First-principles data

Gold substituting for zinc in α-zinc(II) chloride (1 in 10) was studied in PBE0@PBE (remark: doubtful), where its calculated max. energy gap near E_F equals 2.241 eV.

Within PBEsol+D3(BJ), ZnTe (zinc telluride) is found to have a calculated max. energy gap near E_F of 0.984 eV and a calculated HOMO-LUMO energy gap ΔE_HL of 0.984 eV. Measurements on it find a band gap of 2.26 eV (cubic, 300 K).

Ga4C3 (No. 166) was studied in HSE06@PBE, where its calculated max. energy gap near E_F equals 0.978 eV and its calculated HOMO-LUMO energy gap ΔE_HL equals 0.978 eV.

Within HSEsol, HfTiSn2S8 (No. 156) is found to have a calculated max. energy gap near E_F of 1.085 eV and a calculated HOMO-LUMO energy gap ΔE_HL of 1.085 eV.